First-principles data

Q: What does HSE06-D3//r2SCAN+rVV10 give for MoOCl4 on amorphous SiO2 with 4.1 OH/nm² (molecular adsorbate, areal density 0.69 nm⁻²) (remark: the same calculation in r2SCAN+rVV10 missed its lab check; one small patch, and a learned potential made the glass; the surface is metastable, as it has a lower form)?
A: The adsorption energy (negative if bound) is -0.97 eV.

Q: What does HSE06-D3//r2SCAN+rVV10 give for WCl6 on clean α-Al2O3(0001) (molecular adsorbate, areal density 0.73 nm⁻²) (remark: not checked against measurements; at best metastable, as a reacted form is lower in r2SCAN+rVV10)?
A: The adsorption energy (negative if bound) is -1.23 eV.

Q: What does rev-vdW-DF2//r2SCAN+rVV10 give for Ti(OMe)4 adsorbed on amorphous HfO2 with 6.7 OH per nm² (molecular adsorbate, areal density 0.84 nm⁻²) (remark: not checked against measurements; one small patch, and a learned potential made the glass; counts from the monomer, though the vapour can be largely dimers; a bond of the surface opens)?
A: The adsorption energy (negative if bound) is -1.98 eV.

Task: estimate the r2SCAN+rVV10 result for MgCp2 adsorbed on Si(100)-(2×1), with one Cl on each dimer atom (molecular adsorbate, areal density 0.85 nm⁻²) (remark: not checked against measurements).
Answer: adsorption energy (negative if bound) -0.49 eV